First-principles data

r²SCAN+rVV10 gives a top Mn atom (originally bonded to 5 Cl) carrying 2 py (py = pyridine) on MnCl2(10-14) (1.58 nm² cell) (remark: a state may be metastable) a net Bader charge on the Mn atom of 1.45 e, a summed ligand Bader charge of 0.14 e, an outward displacement of the Mn atom of 0.75 Å, a shortest manganese–surface bond length of 2.52 Å and a Nb(Mn–surface), remaining of 3.